Calculated properties

When an oxygen substitutional on fluorine (O_F) in cubic TiMnF₆ (Fm-3m, No. 225) (on 1 of 24 sublattice sites) is calculated with LDA, the total magnetization of the cell is 19 Bohr magnetons and the maximum local spin moment is 4.502 Bohr magnetons.
We ran r2SCAN+SOC on a copper substitutional on palladium (Cu_Pd) (next to 8 Pd and 4 W) in tetragonal Pd₇W (I4/mmm, No. 139) (14.3% Cu-doped) and found that its density of states N(E) averaged over approximately EF ± 0.4 eV is 0.836 states/eV per atom.